DFT results

| formula | symmetry | functional | result | measured |
|---|---|---|---|---|
| Nd3GaTe2 | Immm | HSE06 | ρ 6.80 g/cc; energy above the lowest-energy combination of other phases 15 meV/atom | - |
| tetragonal Ta5Si3 | - | r²SCAN | ρ 13.01 g/cc; energy above the lowest-energy combination of other phases 53 meV/atom; cohesive energy per atom 7.34 eV per atom; N(EF) 0.42 per eV per atom | density = 13.06 g/cm³ (given as specific gravity) |
| K2Zn3GeP4 | C222 | r2SCAN+rVV10 | ρ 3.63 g/cc; cohesive energy per atom 2.91 eV per atom | - |
| olivine-type Mg2GeS4 | - | r2SCAN+rVV10 | ρ 2.91 g/cc; energy above the lowest-energy combination of other phases -39 meV/atom; cohesive energy per atom 4.04 eV per atom | - |
| molybdenum cobalt boride MoCoB | Pnma | r²SCAN | ρ 9.11 g/cc; energy above the lowest-energy combination of other phases 4 meV/atom; cohesive energy per atom 5.87 eV per atom; N(EF) 0.26 per eV per atom | - |
| zinc tin selenide Zn2SnSe4 | I-42m | r²SCAN | ρ 5.19 g/cc; energy above the lowest-energy combination of other phases 19 meV/atom; cohesive energy per atom 2.98 eV per atom | - |
| Cd3TeSe2 | Fdd2 | r2SCAN+rVV10 | ρ 5.69 g/cc; energy above the lowest-energy combination of other phases 8 meV/atom; cohesive energy per atom 2.63 eV per atom | - |
| Ag-Al compound Ag8Al | I4/mmm | r²SCAN | ρ 9.65 g/cc; energy above the lowest-energy combination of other phases 24 meV/atom; cohesive energy per atom 2.96 eV per atom; N(EF) 0.27 per eV per atom | - |